* vdW heterojunction of 1L MgCl2 on 1L GaS with antiparallel AbbA-CbA stacking order, stacking notation starts at the bottom, capitals mark anions, common in-plane lattice imposed on the layers: HSE06-D3(BJ) on r²SCAN+rVV10 geometries (remark: not checked against measurements) potential step (top vacuum minus bottom vacuum) 91.4 mV
* bilayer of GaSe-type Ga2SSe (Se-Ga-Ga-S from the bottom) on SnS2 in AbC BaaB stacking, stacking notation starts at the bottom, capitals mark anions, common in-plane lattice imposed on the layers: HSE06-D3(BJ) on r²SCAN+rVV10 geometries (remark: not checked against measurements) potential step (top vacuum minus bottom vacuum) -209.3 mV
* HfSe2 under ZrSSe (Se-Zr-S from the bottom), AbC CaB-stacked bilayer, stacking notation starts at the bottom, capitals mark anions, common in-plane lattice imposed on the layers: HSE06-D3(BJ) on r²SCAN+rVV10 geometries (remark: not checked against measurements) potential step (top vacuum minus bottom vacuum) 47.4 mV
* bilayer of H-WSeTe (Se-W-Te from the bottom) in AbA AcA stacking, stacking listed bottom to top, anions in uppercase: optB86b-vdW (remark: not checked against measurements) potential step (top vacuum minus bottom vacuum) 1284.4 mV
* bilayer of ZrSSe (Se-Zr-S from the bottom) on GaSe midway between AbbA BaC and AbbA CbA stacking, stacking notation starts at the bottom, capitals mark anions, common in-plane lattice imposed on the layers: optB86b-vdW (remark: not checked against measurements) potential step (top vacuum minus bottom vacuum) -47.9 mV
* SnSSe on ZrSe2 with the S plane at the interface (S-Sn-Se upward), AbC AbC stacking, stacking notation starts at the bottom, capitals mark anions, common in-plane lattice imposed on the layers: HSE06-D3(BJ) on r²SCAN+rVV10 geometries (remark: not checked against measurements) potential step (top vacuum minus bottom vacuum) 262.4 mV
* bilayer of GaSe-type GaInSe2 (Se-Ga-In-Se from the bottom) on ZrSe2 in AbC CbbC stacking, stacking notation starts at the bottom, capitals mark anions, common in-plane lattice imposed on the layers: optB86b-vdW (remark: not checked against measurements) potential step (top vacuum minus bottom vacuum) -87.7 mV
* a bilayer of SnSSe (S-Sn-Se from the bottom) on PtSe2 midway between AbC AbC and AbC BcA stacking, sites lettered from the bottom, anions in capitals, strained to a common lattice: optB86b-vdW (remark: not checked against measurements) potential step (top vacuum minus bottom vacuum) 272.2 mV
* AbC/CbA-stacked SnSSe over SnS2 (S, Sn and Se planes from the bottom up), stacking notation starts at the bottom, capitals mark anions, common in-plane lattice imposed on the layers: rev-vdW-DF2 (remark: not checked against measurements) potential step (top vacuum minus bottom vacuum) 323.7 mV
* parallel bilayer of CdI2-type ZnBr2 on HfSe2 midway between AbC AbC and AbC BcA stacking, stacking notation starts at the bottom, capitals mark anions, common in-plane lattice imposed on the layers: HSE06-D3(BJ) on r²SCAN+rVV10 geometries (remark: not checked against measurements) potential step (top vacuum minus bottom vacuum) 59.3 mV
* a parallel bilayer of GaSe-type InS on SnSe2 in AbC AbbA stacking, sites lettered from the bottom, anions in capitals, strained to a common lattice: rev-vdW-DF2 (remark: not checked against measurements) potential step (top vacuum minus bottom vacuum) 14.9 mV, interlayer shear mode frequency in the rigid-layer approximation 16.2 cm^-1, LB mode frequency (rigid-layer approximation) 25.8 cm^-1
* antiparallel, AbC CbA-stacked bilayer with MgCl2 over HfS2, stacking notation starts at the bottom, capitals mark anions, common in-plane lattice imposed on the layers: HSE06-D3(BJ) on r²SCAN+rVV10 geometries (remark: not checked against measurements) potential step (top vacuum minus bottom vacuum) 64.3 mV
* antiparallel bilayer of GaSe-type AlS on GaS in AbbA CbbC stacking, stacking notation starts at the bottom, capitals mark anions, common in-plane lattice imposed on the layers: HSE06-D3(BJ) on r²SCAN+rVV10 geometries (remark: not checked against measurements) potential step (top vacuum minus bottom vacuum) 27.9 mV
* parallel bilayer of H-WTe2 on ZrS2 in AbC CaC stacking, stacking notation starts at the bottom, capitals mark anions, common in-plane lattice imposed on the layers: HSE06-D3(BJ) on r²SCAN+rVV10 geometries (remark: not checked against measurements; rough, as the gap is nearly or fully closed) potential step (top vacuum minus bottom vacuum) 178.7 mV